Simulation summary

| Compound | Space group | System | Functional | Heat of solution of Al on N's site [eV] | Heat of solution of Al on N's site at saturation [eV] | Change of volume by one atom of Al on N's site [Å³] |
|---|---|---|---|---|---|---|
| YMoN2 | Pnma | Al in dilute solid solution | DFT (r2SCAN) | 5.11 | 7.04 | 14.5 |